formula	symmetry	method	remark	calculated E_g^dir [eV]
PrNbO₄	C2/c	HSE	4f levels left out	5.43